First-principles data

Calculations on TaTi₂S₅Se (space group P3m1) with HSE06+D3(BJ) yield a cell volume per atom of 18 Å3/atom.